DFT results

r2SCAN run on zirconium antimonide (Zr5Sb4) in I4/m, (110) slab finished: work function = 3.95 eV
LDA run on (111)-oriented L12 Pd3Sn surface in Pm-3m finished: work function = 5.03 eV